- AgCuFe$_{2}$O$_{4}$ (space group P$\bar{6}$m2, hexagonal): DFT (r2SCAN) largest spin moment on one atom 4.114 μB
- C4H5NO4S (space group P-1): HSE06+D3(BJ) calculated band gap 4.84 eV
- V5C6 (space group Cmmm): DFT-PBEsol density of states within about 0.4 eV of the Fermi level 0.553 states/eV per atom
- Ba$_{4}$CoAu (space group C2/m, monoclinic): DFT (r2SCAN) mean distance from the Co site to its 6 nearest neighbours 3.045 Å
- C$_{4}$H$_{6}$ (space group C2/m, monoclinic): PBEsol+D3(BJ) calculated smallest direct gap 4.928 eV
- LaOs$_{2}$Zn$_{2}$C (space group P4/mmm, tetragonal): r²SCAN+rVV10 volume 15.8 Å³ per atom
- C3H7PO2 (space group P-1), at 3 GPa: r²SCAN+D3(BJ) volume 8.4 Å³ per atom
- C17H10N5O8Se4 (space group P-1): r²SCAN+D3(BJ) formation energy -0.10 eV per atom
- V$_{2}$Co (space group P$\bar{3}$m1, trigonal): PET-OMat-S (machine-learned potential) formation energy -0.10 eV per atom
- Mn$_{2}$Fe$_{5}$Pt (space group Imm2, orthorhombic): DFT (r2SCAN) (remark: not the ground state) density of states within about 0.2 eV of the Fermi level 0.725 states/eV per atom, spin polarisation near the Fermi level -60.26 %, largest spin moment on one atom 3.602 μB
- Zr3TiCo4Ge4 (space group Pm), +0.8% uniaxial strain along [100]: MS1 density of states within about 0.4 eV of the Fermi level 0.660 states/eV per atom
- LaNiO$_{6}$I (space group P312, trigonal): DFT-PBEsol net magnetic moment 0.22 μB per atom
- Hf4CoSe8 (space group C2/m): hybrid DFT (HSE06) (remark: doubtful: it includes the strain energy of another functional's geometry) formation energy -1.40 eV per atom
- PbMg$_{2}$O$_{3}$ (space group Immm, orthorhombic): DFT (r2SCAN) calculated smallest direct gap 2.203 eV
- NbAg (space group P4/mmm, tetragonal): DFT (LDA) reflectance at 589 nm 58.97 %, refractive index at 589 nm 2.390, extinction coefficient at 589 nm 3.436, refractive index at 193 nm 1.350, extinction coefficient at 193 nm 1.829
- Y$_{4}$Ge$_{3}$ (space group I$\bar{4}$3d, cubic), at 1.5 GPa: TASK density of states within about 0.4 eV of the Fermi level 0.351 states/eV per atom
- AgLa<sub>3</sub>N<sub>3</sub> (space group #123): MACE-MPA-0 (machine-learned potential) lowest optical phonon at the zone centre (negative if imaginary) 52.55 cm⁻¹
- Sr2BaNbO6 (space group C2/m): DFT (r2SCAN) mean distance from the Ba site to its 6 nearest neighbours 2.624 Å
- AuAl (space group P21/m), +0.5% uniaxial strain along [001]: hybrid DFT (HSE06) calculated band gap 0.00 eV [lab value: unstrained AuAl (monoclinic B31, P21/m): band gap = 0 eV (metallic, no gap)]
- Pb$_{2}$Bi$_{2}$S$_{5}$ (space group P$\bar{3}$m1, trigonal), P-3m1 order with 0% unlike pairs: SOGGA (remark: doubtful: it includes the strain energy of another functional's geometry) formation energy -0.29 eV per atom
- V5Ge3 (space group P63/mcm), +1.5% biaxial strain in the (0001) plane: PBEsol+DMFT largest lasting moment of a d shell in the paramagnet 0.699 μB, largest instantaneous moment of a d shell 2.061 μB, mass enhancement of the quasiparticles 1.618
- Pt$_{5}$PbP (space group P4/mmm, tetragonal): r²SCAN+rVV10 volume 16.2 Å³ per atom
- Fe$_{2}$PdNi$_{5}$ (space group Pmmm, orthorhombic): DFT-PBEsol volume 11.2 Å³ per atom
- Ag9Au (space group P4/m): DFT (r2SCAN) density of states within about 0.2 eV of the Fermi level 0.256 states/eV per atom